isolated slab with 8 metal-atom layers built from bulk ferroelectric Pca21 ZrO₂ in the (101) orientation, c-axis polarization, NH-for-O substitution on both sides of the slab (1 per side, cell area 37 Å²); r²SCAN+rVV10 (remark: not checked against measurements; it may have no barrier to the lower form; only metastable); polar displacement of the cations relative to the anions in the film's middle (toward the positive face) 0.076 Å